Computed values

CCSD(T)//ωB97X-D3(BJ) run on reaction (CF3)2CO(g) + e⁻ → CF3C(O)CF2⁺(g) + F(g) + 2e⁻, parent molecule: hexafluoroacetone finished: thermochemical threshold E_th(0 K) = 14.29 eV
DFT (r2SCAN) run on amorphous Ga-Zn-O with Ga:Zn = 1:5, O atom (bonded to 1 Ga and 3 Zn; 3.46 Å from the defect) at interstitial H (charge -1; as H on metal; nearest metals Zn at 1.6 Å, Zn at 2.7 Å, Zn at 2.8 Å, Zn at 3.0 Å and Zn at 3.2 Å) (remark: not checked against measurements; a learned potential made the glass; usually not the lowest form at this charge; includes a lasting rearrangement of the glass; without the cell's charged background, about 0.2 eV higher per unit of positive charge; with the core hole its sign may differ) finished: O 1s binding energy shift without final-state effects, relative to the O average in the defect-free film = 0.36 eV, ΔE_B(O 1s, initial state) with respect to the same site in the defect-free cell = 0.01 eV